- CdHgSTe (P3m1), neutral S-on-Cd antisite, 36-atom cell: GGA-PBEsol mean outward relaxation of the nearest neighbours around the defect -0.125 Å, maximum host-atom displacement 0.386 Å
- ZrTiO₄ (zirconium titanate) (#4), (001) slab, 15.4 Å slab: r²SCAN surface energy 2.5 J m⁻²
- Mn2ZnS3 (Immm): GGA-PBEsol (remark: not the ground state; without LO-TO splitting) highest optical phonon frequency at Γ 272 cm^-1
- AlBN₂ (#156), (11-20) slab, 5.7 Å slab: HSE06@PBE computed band gap E_g 3.6 eV
- ThSe₃ (thorium triselenide) (#11): r2SCAN+D3(BJ) cell parameter a 5.751 Å, b-axis lattice constant 4.239 Å, c-axis lattice parameter 9.628 Å, D_calc 6.690 g/cm3, nearest-neighbor distance averaged over all atoms 2.670 Å, conventional unit-cell parameter β 97.25 deg; vs experimental value: density 6.69 g/cm³ (ZrSe3 type, directly measured, not X-ray)
- WSeS (tungsten sulfoselenide), point defect As_Se in a sheet, 25% As doping: GFN1-xTB (tight binding) computed widest band gap in the vicinity of the Fermi level 1.831 eV, computed energy gap between occupied and unoccupied states 0.000 eV
- Zn₂PBr (#3): GGA-PBEsol harmonic mean of the directional hole effective masses 0.397 m0
- Pb (lead), slab model of the (001) surface, ~7 Å thick, outermost Pb replaced by Bi: BLYP work function Φ 4.1 eV
- NiCu (#187), (11-20) slab, 6.2 Å slab: GGA-PBEsol work function Φ 4.6 eV
- Pb₃S₂Se (#164), point defect Al_Pb (site 1 of 4), site fraction 1/18: GGA-PBEsol cell parameter a 4.188 Å, c-axis lattice parameter 20.51 Å, mean dopant-site bond length (CN = 6) 2.577 Å, volumetric strain based on volume per atom -2.029 %
- Rh2CoNiTiAl3 (Amm2): GGA-PBEsol (remark: doubtful: the cell and its end members may not have kept one structure) mixing energy relative to Rh₂CoNiAl₄ and Rh₂CoNiTi₄ in the P4/mmm structure -25.27 meV per atom
- ZrN (zirconium nitride) (#63), at a (10-10) biaxial strain of +2.25%: LAK DOS within ~0.4 eV of E_F 0.285 states/eV per atom
- As₂Te₃ (arsenic telluride), neutral point defect Te_As in a sheet, 30-atom host supercell: DFT-LDA net spin magnetic moment per cell 1 μB, max. atomic spin moment m_s 0.512 μB
- AuHg3SO (Pmm2): PBE+D3(BJ) ΔH_f 0.0 eV atom⁻¹
- PtNiGeSi (#11): MACE-MPA-0 (machine-learned potential) lowest optical phonon frequency at Γ (imaginary shown as negative) 76.42 cm^-1
- Cd₄ZnSe₄S (#8): MS2 (remark: doubtful: it includes the strain energy of another functional's geometry) ΔH_f -0.6 eV atom⁻¹
- MgCdTe2 (R3m): GGA-PBEsol cell parameter a 4.568 Å, c-axis lattice parameter 22.30 Å, D_calc 4.845 g/cm3, nearest-neighbor distance averaged over all atoms 2.790 Å, shortest interatomic distance 2.784 Å
- RhCu2 (I4/mmm): GGA-PBE cell parameter a 2.659 Å, c-axis lattice parameter 10.87 Å, D_calc 9.941 g/cm3, nearest-neighbor distance averaged over all atoms 2.581 Å, shortest interatomic distance 2.551 Å
- MoSeTe (#164), two-dimensional structure, layer count 4: PBE+D3(BJ) nearest-neighbor distance averaged over all atoms 2.597 Å, separation of the outermost nuclei along the surface normal 23.27 Å, average interlayer spacing 6.563 Å
- IrO₂ (iridium oxide) (#136), neutral point defect V_Ir, 24-atom host supercell, O-rich regime: SevenNet-l3i5 (machine-learned potential) formation enthalpy 0.7 eV
- fluorite-type cobalt disilicide, (111) slab, 15.3 Å slab: GGA-PBEsol (remark: doubtful: it includes the strain energy of another functional's geometry) surface energy 1.7 J m⁻²
- beta-beryllium oxide: r²SCAN computed widest band gap in the vicinity of the Fermi level 8.049 eV, computed energy gap between occupied and unoccupied states 8.049 eV; vs experimental value: BeO (P63mc): band gap 10.6 eV
- MoPt₂Si₃ (#26), point defect Sb_Si (next to 1 Mo, 5 Pt and 2 Si), site fraction 1/12: PBE+rVV10L (remark: doubtful: it includes the strain energy of another functional's geometry) ΔE_sub 1.5 eV
- bct silicon (#139): MACE-MPA-0 (machine-learned potential) bulk modulus K 79 GPa; vs experimental value: Si (Fd-3m): bulk modulus 98.8 GPa (isothermal)